Computed values

(110) SrZrPd2 surface (space group P4/mmm), 7.2 Å thick layer; MACE-MPA-0 (machine-learned potential); E_surf 0.75 J m-2
WMo2Se6 (space group Cm); r2SCAN+D3(BJ); directionally averaged hole effective mass (harmonic mean) 0.859 m₀
NiTeO4 (space group P21/c); PBE0-1/3; calculated widest band gap in the vicinity of the Fermi level 4.529 eV; calculated HOMO-LUMO energy gap ΔEHL 4.529 eV; maximum atom-resolved spin moment 1.789 μB
Sr4SiGeO8 (space group Pc); sX-LDA (remark: doubtful: it includes the strain energy of another functional's geometry); energy of mixing ΔE_mix (reference states: Sr2SiO4 and Sr2GeO4, both in space group P21/c) 4.809 meV per atom
(001) KFeCl4 surface (space group P21/c), 9.7 Å thick layer; LDA; EA 6.06 eV
YScNb2Ge2 (space group P4mm), neutral germanium monovacancy (next to 4 Nb, 1 Sc and 4 Y), 24-atom host supercell; r2SCAN-L; DOS within ~0.4 eV of EF 0.908 states/eV per atom
V15Ru (space group Pm-3m), neutral interstitial carbon atom, 32-atom host supercell; PBEsol; DOS within ~0.4 eV of EF 1.245 states/eV per atom
(010) ordered Ga0.4Al0.6P0.8As0.2 surface (space group Imm2), 5.8 Å thick layer; MS1 (remark: doubtful: the cell isn't fully relaxed); EA 5.00 eV
NbSeSI2 (space group P-1), isolated sheet, 2 monolayers; mTASK; EA 3.26 eV
K2TlPO4 (space group I-42m); WC; calculated energy gap 3.28 eV
ordered In0.5Al0.5S (space group Pnma); rVV10; shear modulus (VRH average) 12.44 GPa; Hill-averaged Young's modulus 31.79 GPa; Poisson's ratio (Hill) 0.278
GaSe, sheet; LDA; ionisation energy 5.71 eV
BaGa2Al4, thin (110)-oriented layer, thickness ≈ 9 Å, indices referred to the ordered cell, Si substituted for the outermost Ga; PBEsol; average nearest-neighbor distance 2.665 Å; distance between the outermost atomic planes 7.228 Å; distance from a substituent to the closest unsubstituted atom of the slab 2.449 Å
In2Te5 (space group C2/m), neutral indium monovacancy, 35-atom host supercell; HSE06+D3(BJ); calculated widest band gap in the vicinity of the Fermi level 1.235 eV; calculated HOMO-LUMO energy gap ΔEHL 0.000 eV
(110) LaPSe surface (space group Pnma), 10.3 Å thick layer; r²SCAN; calculated energy gap 0.75 eV
(001) Ti3Nb2C4 surface (space group C2/m), 6.5 Å thick layer; HISS; DOS within ~0.2 eV of EF 0.513 states/eV per atom
In2GaAs2Sb (space group I-4m2); PBEsol; calculated HOMO-LUMO energy gap ΔEHL 0.000 eV
(110) V3Mo surface (space group Cmcm), 4.9 Å thick layer; r²SCAN; work function φ 3.93 eV
GeSi2 (space group P2/m), neutral silicon monovacancy (next to 2 Ge and 2 Si), germanium-rich, 48 atoms/cell; PBEsol; formation energy E_f 2.92 eV
GaAlNP (space group Cm), tellurium-on-phosphorus substitution (site 2 of 3), sublattice concentration 1/9; r²SCAN; unit-cell parameter a 13.23 Å; unit-cell edge length b 3.531 Å; cell parameter along the c axis 8.292 Å; average distance from the dopant site to its 4 nearest neighbors 2.550 Å; volumetric strain based on volume per atom 2.821 %
K2ZrTaO6 (space group Fm-3m); HSEsol; DOS within ~0.4 eV of EF 0.378 states/eV per atom
Pd3B (space group Pnma), gold-on-palladium substitution (14-fold site), sublattice concentration 1/24; HSE06; substitutional energy 0.69 eV
Y3AuAl3Si2 (space group P-62m), (10-10) surface, 17.9 Å film; PBEsol; E_surf 1.26 J m-2
Rb2NaVF6 (space group Fm-3m), neutral fluorine monovacancy, 30-atom host supercell; r²SCAN; DOS within ~0.4 eV of EF 0.343 states/eV per atom; near-EF spin polarization 100 %; net magnetic moment of the simulation cell (spin only) 7 μB; maximum atom-resolved spin moment 2.275 μB
ordered Hf0.5Zr0.5Ga (space group Cc), lead-on-gallium substitution (next to 2 Ga, 3 Hf and 4 Zr), sublattice concentration 1/16; PET-OMat-S (machine-learned potential); substitutional energy 1.42 eV
Pt2Au3Ag2 (space group C2/m), (001) surface, 17.0 Å film; PBEsol; DOS within ~0.2 eV of EF 0.475 states/eV per atom
CeZn2Al2 (space group I4/mmm); HSE06; calculated energy gap 0.00 eV
Pt2CuGa (space group P4/mmm); PET-OMat-S (machine-learned potential); shear modulus (VRH average) 67.11 GPa; Hill-averaged Young's modulus 179.8 GPa; elastic stiffness c11 264.9 GPa; elastic stiffness c12 154.0 GPa; elastic stiffness c13 150.8 GPa; elastic stiffness c33 238.5 GPa
HfSnPtSe6 (space group Cm); r2SCAN+D3(BJ)-ATM (remark: doubtful); directionally averaged hole effective mass (harmonic mean) 0.808 m₀
Ca2PtO4 (space group Pbam); HSE06; calculated energy gap 2.86 eV
ZrMnZn4 (space group F-43m), neutral interstitial oxygen atom, 24-atom supercell, elemental reference states; r2SCAN+rVV10 (remark: doubtful: it includes the strain energy of another functional's geometry); formation energy E_f -2.91 eV
NiCu3 (space group C2/m), neutral copper monovacancy (site 3 of 3), 32-atom host supercell; PBEsol (remark: doubtful: it relaxed to a cell whose proportions differ from the given one's by over 8%); DOS within ~0.4 eV of EF 0.593 states/eV per atom